Calculated properties

compound, symmetry, functional, hyperbolic spectral bandwidth Δ(ħω) [eV], interband ε_2 averaged over 800–2500 nm
Y4RhAu3, "P4/mmm, tetragonal", r²SCAN, 0.00, 25
InSn2S3, "Immm, orthorhombic", r²SCAN, 0.03, 14
Mn3Ga, "P4mm, tetragonal", r²SCAN, 0.00, 45
Ti4Nb5In2, C2/m, r²SCAN, 0.00, 55